Within optB86b-vdW, untwisted (0°) bilayer GaS under in-plane interlayer translation from AbbA BccB to AbbA CaaC (under a vertical pressure of 1 GPa, sites lettered from the bottom, anions in capitals) (remark: not checked against measurements) is found to have a FK-model line energy of a shear stacking boundary of 0.864 eV/nm, an energy per unit length of a tensile strain soliton (FK model) of 1.394 eV/nm and a domain wall width w_tensile (FK model) of 5.53 nm. N on O's site in α-Al2O3 [R-3c] (net spin 1 μB at charge +4 and 0 μB at charge +3) was studied in r²SCAN (remark: it has rearranged away from the named sites; the same atoms are lower as another defect; an unsure charge correction; one charge would lose its carrier to a band; such energies were too low in their lab check), where its vertical luminescence energy for conduction-band electron capture, initial defect charge +4 equals 6.04 eV and its vertical absorption energy for exciting a valence band electron to the defect at charge +4 equals 1.11 eV. Within r2SCAN+rVV10, an isolated gallium adatom on Ru(0001) at full hydrogen coverage of the fcc hollows (remark: this method missed its lab check on metal adatoms) is found to have an energy change on adsorbing an isolated atom on the surface (negative if bound) of -2.619 eV. Within r2SCAN+rVV10, a single Mg adatom at a close-packed step of Nb(110) (remark: the program warned about an electronic state; the slab's magnetism may be an artefact) is found to have a ΔE(terrace → step foot) of -0.562 eV.